First-principles data

formula & symmetry & theory & spectral reflectance R(λ) at 450 nm [%] & spectral reflectance R(λ) at 550 nm [%] & spectral reflectance R(λ) at 633 nm [%] & spectral reflectance R(λ) at 650 nm [%] \\
\hline
LaYPTe & R3m, No. 160 & r²SCAN+rVV10 & 29 & 26 & 28 & 27 \\
YRh$_2$P$_2$ & P4/nmm, No. 129 & r2SCAN & 44 & 47 & 47 & 49 \\